Zr₂PdIn in No. 123 was studied in DFT (r2SCAN), where its mean Zr Bader volume equals 16.5 Å^3, its mean Pd Bader volume equals 22.1 Å^3 and its mean In Bader volume equals 25.2 Å^3.
Pd7Pt5 in Cm was studied in DFT (r2SCAN), where its mean Pd Bader volume equals 14.3 Å^3 and its mean Pt Bader volume equals 16.1 Å^3.
Within r2SCAN+rVV10, Ag2ZnSeBr2 in Cmc21 is found to have a ΔE(VB1–VB2) of 0.10 eV.
Nb₄Zn in No. 12 was studied in DFT (r2SCAN), where its Nb 4d partial density of states at the Fermi level per eV per Nb atom equals 1.01 and its Zn 3d partial density of states at the Fermi level per eV per Zn atom equals 0.026.
NaPb₂MnBr₈ in No. 10 was studied in r2SCAN+U+rVV10, where its abs(m_spin) on Mn (SOC) equals 4.38 μB and its total spin magnetic moment with spin-orbit coupling equals 4.09 μB per formula unit.
The Mössbauer hyperfine parameters of 121Sb in V₁₂Ga₃Sb in No. 47 was studied in DFT (r2SCAN), where its isomer shift at Sb nuclei (InSb standard) equals 3.31 mm/s, its Sb quadrupole coupling constant equals -1.20 mm/s, its principal component of the electric field gradient at the antimony site equals 2.74 ×10²¹ V/m² and its EFG asymmetry parameter η at the Sb site equals 0.23.
Within r2SCAN+rVV10, La2InGaSe5 in Cmc21 is found to have a hole effective mass along [001] of 0.66 m0, an effective mass of holes in the a direction of 1.2 m0 and a mh* along b of 3.2 m0.
Within r2SCAN+rVV10, MnFeTe₄ in No. 10 is found to have an abs(m_spin) on Mn (SOC) of 3.66 μB, an abs(m_spin) on Fe (SOC) of 2.58 μB, an abs(m_spin) on Te (SOC) of 0.14 μB and a total spin magnetic moment with spin-orbit coupling of 5.50 μB per formula unit.
Within DFT (r2SCAN), Pd₂RhSn in No. 119 is found to have a cell volume per atom of 15.8 A^3/atom.
Within DFT (r2SCAN), La2FePt3Si4 in P-4m2 is found to have a plasma frequency of 2.05 eV, a vF,rms of 2.72 ×10⁵ m/s, a bulk resistivity × electron mean free path of 36.8 ×10⁻¹⁶ Ω m², a ħω_p,min of 1.20 eV, a highest plasma frequency ωp in any direction of 2.37 eV and a ρλ along the most favorable axis of 29.2 ×10⁻¹⁶ Ω m².
SrCa2Si3O9 in P-1 was studied in DFT (r2SCAN), where its density-of-states mass of conduction electrons equals 0.47 m0, its conduction band effective density of states Nc at 300 K equals 8e+18 cm⁻³, its energy separation to the next conduction band equals 1.44 eV, its hole effective mass mp* equals 3.2 m0, its density-of-states mass md* for holes equals 8.1 m0 and its 300 K effective density of valence-band states NV equals 5.8e+20 cm⁻³.
BaCrF₇ in No. 14 was studied in r2SCAN+U, where its shear modulus μ equals 13.5 GPa, its Young's modulus equals 36.0 GPa, its Poisson's ratio ν equals 0.33, its mass density equals 4.19 g/cm3, its modulus of hydrostatic compression equals 34.9 GPa and its A^U equals 0.30.
Within r2SCAN+rVV10, C14H20ClIrN2S in P-1 is found to have a mean N Bader volume of 14.6 Å^3, a mean H Bader volume of 6.4 Å^3, a mean Ir Bader volume of 19.0 Å^3, a mean C Bader volume of 8.6 Å^3, a mean S Bader volume of 24.2 Å^3 and a mean Cl Bader volume of 30.4 Å^3.
Within r2SCAN+U+rVV10, K₂Cu₂MnBr₆ in No. 12 is found to have an energy above the convex hull of 67 meV/atom and a mass density of 3.94 g/cm3.
K5AgSb2 in R-3m was studied in hybrid DFT (HSE06), where its computed energy band gap equals 1.44 eV.
Within r2SCAN+rVV10, Ag2TeSe2S in Cc is found to have an elastic constant C46 of -2.4 GPa.
TaMnFe₄ in No. 216 was studied in DFT (r2SCAN), where its Ta 5d partial density of states at the Fermi level per eV per Ta atom equals 0.42, its Mn 3d partial density of states at the Fermi level per eV per Mn atom equals 0.18 and its Fe 3d partial density of states at the Fermi level per eV per Fe atom equals 0.40.
Ag₂InSbS₄ in No. 31 was studied in hybrid DFT (HSE06), where its computed minimum direct band gap equals 2.24 eV, its computed Eg (with SOC) equals 1.98 eV and its computed lowest direct bandgap including spin-orbit interaction equals 2.21 eV.
Within r2SCAN+U, CrV₃Sb₂(PO₄)₆ in No. 1 is found to have a magnetic moment of 0.03 Bohr magnetons per atom.
Within hybrid DFT (HSE06), Ni₂Mn₃O₈ in No. 31 is found to have a computed minimum direct band gap of 3.03 eV.
Within r2SCAN+rVV10, AgAu₃S₂ in No. 166 is found to have a cell volume per atom of 22.7 A^3/atom.
GdPt₂In in No. 194 was studied in DFT (r2SCAN), where its ρλ figure of merit along the worst transport axis equals 16.9 ×10⁻¹⁶ Ω m² and its current spin polarization equals 3 %.
Within DFT (r2SCAN), Ba3Ag2Sn4 in C2/m is found to have a formation energy from the elements of -0.62 eV per atom.
Within DFT (r2SCAN), SrAlOsO₆ in No. 149 is found to have a principal component of the electric field gradient at the strontium site of -2.10 ×10²¹ V/m², an EFG asymmetry parameter η at the Sr site of 0.03, a Sr quadrupolar coupling constant CQ (absolute value) of 15.5 MHz, a highest ν_NQR(Sr) of 2.58 MHz, a principal component of the electric field gradient at the aluminum site of -0.156 ×10²¹ V/m² and an EFG asymmetry parameter η at the Al site of 0.57.
Within DFT (r2SCAN), Ni₃RhIr in No. 2 is found to have a DOS(EF) (with SOC) of 1.04 per eV per atom and a SOC-corrected cohesive energy of 5.05 eV per atom.
Within DFT (r2SCAN), Ti₃Pt₄Si₄ in No. 71 is found to have a K0 of 193 GPa.
Within DFT (r2SCAN), K2SrPbO4 in P2/m is found to have a principal component of the electric field gradient at the strontium site of 10.3 ×10²¹ V/m², an EFG asymmetry parameter η at the Sr site of 0.88, a Sr quadrupolar coupling constant CQ (absolute value) of 75.7 MHz, a highest ν_NQR(Sr) of 11.8 MHz, a principal component of the electric field gradient at the lead site of -30.6 ×10²¹ V/m² and an EFG asymmetry parameter η at the Pb site of 0.51.
Within DFT (r2SCAN), MgPd₃Au₄ in No. 21 is found to have a real permittivity ε′ at 633 nm of -7.4 and an imaginary dielectric function ε2(633 nm) of 16.
Within DFT (r2SCAN), CsRh2F7 in C2/c is found to have a hole effective mass at 5° from the a* axis of 5.4 m0 and a hole band mass in a direction inclined at 5° to [001] of 43 m0.
Within DFT (r2SCAN), Ni₂Pd₄Pt₃ in No. 12 is found to have a cell volume per atom of 14.3 A^3/atom.
Ca₂Pd₂Cu in No. 43 was studied in DFT (r2SCAN), where its cell volume per atom equals 20.6 A^3/atom.
La₆SbP₃S₂ in No. 12 was studied in r2SCAN+rVV10, where its g(EF) equals 0.32 per eV per atom.